DFT results

With r2SCAN+rVV10, we obtain for an S vacancy with added F near the interface of amorphous SiO2 on monolayer MoS2 (1.5 Å into the monolayer MoS2 from interface 1) (remark: one site in one model; includes a wider rearrangement of the stack; not checked against measurements) a binding energy (positive if bound) relative to interstitial F 0.3 Å into the amorphous SiO2 (Fermi level at mid-gap of monolayer MoS2) of 1.51 eV.